{"formula": "a Si dangling bond (backed by three O) with added OH near the interface of SiO2 on Si(001) (model 2)", "case": "2.6 Å into the amorphous SiO2 from interface 1", "xc": "HISS", "remark": "one site in one model; shallow levels aren't counted; a lower structure may be missing; its depth differs with its charge", "stable charge across the gap of Si [e]": 0.00}